FeGeSi (space group #64) was studied in DFT (r2SCAN), where its density equals 6.55 g/cm³, its energy above competing phases equals 183 meV/atom and its cohesive energy equals 4.40 eV/atom.